First-principles data

rev-vdW-DF2 predicts that the band of the Mo-O stretch of O bonded to Mo and Si (mixed with the Si-O stretch of O bonded to Mo and Si; one mode per cell) at the reacting site before the step O-MoCl4* + H2O + H2O → O-MoCl3(OH)* + HCl + H2O (earlier: MoCl5 binds at O-H and loses Cl as HCl) on α-cristobalite SiO2(101) with 4.9 single silanols per nm² (1.6 nm² cell) has a ⟨d⟩ of the stretching bonds of 1.803 angstrom.
r²SCAN+rVV10 gives the band of the Ge-Si stretch of SiH2 bonded to C and Ge (one mode per cell) at the reacting site after the step SiH3CH3(g) → SiH2CH3* + H* (at neighbouring atoms of two dimers in one row (bare Ge and bare Ge)) on clean Si(001)-2×1 (2.4 nm² cell) (remark: the product may have lower forms) a ⟨d⟩ of the stretching bonds of 2.374 angstrom and a longitudinal Cartesian force constant between the bonded atoms of 8.4 eV/Å².